Calculated properties

gaseous CuCp(CO), name: carbonyl(cyclopentadienyl)copper; binary-encounter-Bethe (BEB) theory on G0W0 levels//ωB97X-D3(BJ) (remark: not checked against measurements); peak electron-impact total ionization cross section (TICS) 18.2 Å²; electron energy at the ionization cross section maximum 86 eV